Simulation summary

- InAs (F-43m) with Cd on 3.7% of the In sites (6.6×10²⁰ cm⁻³), periodic array of neutral dopants, at the undoped r2SCAN+rVV10 lattice, no spin-orbit coupling: r2SCAN (remark: not checked against measurements) hole–dopant scattering potential (rms matrix element × cell volume) for states 0.60 Å⁻¹ apart and 0.28 eV from the band edge 18 eV Å³
- Al-doped Si (Fd-3m, 9.2×10²⁰ cm⁻³, 1.85 at.% substitutional Al), periodic dopants in charge state q = 0, undoped lattice parameters from r2SCAN, w/o SOC: r2SCAN (remark: not checked against measurements) hole–dopant scattering potential (rms matrix element × cell volume) for states 0.67 Å⁻¹ apart and 0.38 eV from the band edge 45 eV Å³
- Ge-doped GaAs (F-43m, 6.9×10²⁰ cm⁻³, 3.12% of As sites substituted), periodic dopants in charge state q = 0, undoped lattice parameters from r2SCAN, w/o SOC: r2SCAN (remark: not checked against measurements) hole–dopant scattering potential (rms matrix element × cell volume) for states 0.55 Å⁻¹ apart and 0.27 eV from the band edge 75 eV Å³
- B-doped SiGe (F-43m, 7.3×10²⁰ cm⁻³, 3.12% of Si sites substituted), long-range-ordered alloy, regularly spaced neutral dopants, constrained to the pristine r2SCAN cell, no SO coupling: TASK on r²SCAN geometries (remark: not checked against measurements) hole–dopant scattering potential (rms matrix element × cell volume) for states 0.57 Å⁻¹ apart and 0.34 eV from the band edge 32 eV Å³